DFT results

compound, case, theory, remark, result
hydrogen-free diamond(100) (2×1) symmetric-dimer surface, "Si atom (in C2H6ClSi; bonded to 2 C and Cl, and to C of the surface) of reacted SiMe3Cl (split into C2H6ClSi (on C) and CH3 (on C)), adsorbate coverage of 0.99 per nm²", r²SCAN+rVV10, other products may be lower, smallest bond length d(Si–C) 1.86 angstrom; length of the longest silicon–carbon bond 1.87 angstrom; Si–Cl bond length 2.09 angstrom; r(Si_ads–C_surf) 1.96 angstrom; height above the topmost non-hydrogen atom of the adsorbate-free surface 2.0 angstrom
*SiBrI2 → *SiBrI + *I on Mo5Si3(110) (Si-terminated), -, rev-vdW-DF2, this method missed its lab check; the saddle is mainly another motion than the bond's breaking; further bonds break past the saddle, transition-state energy relative to the adsorbed reactant 0.11 eV
GaP, "point defect Nb_Ga, charge +1, spin 1/2, about D2d symmetry, nucleus: Ga with 4 P at 2.35 to 2.41 Å, 3.88 Å from the atom with the most spin, mean of 4 alike", DD-PBE0 on HSE06 geometries, the isotropic part lacks core polarization, ⁶⁹Ga isotropic hyperfine coupling 4.15 MHz; ⁶⁹Ga anisotropic hyperfine parameter b (A∥ = a + 2b) -0.75 MHz
a-In–Ga–Zn–O with cation ratio In:Ga:Zn = 1:1:4, "O atom (bonded to 1 In and 2 Zn; 3.33 Å from the defect) at an O vacancy (charge 0; the missing O was bonded to 1 In and 2 Zn; nearest metals Zn at 1.6 Å, Zn at 1.7 Å, In at 1.8 Å, Zn at 2.8 Å and In at 3.0 Å)", LAK on r²SCAN geometries, "such values missed their lab check; a learned potential made the glass; the sign means little, as η is near 1", NQCC C_Q for ¹⁷O 3.08 MHz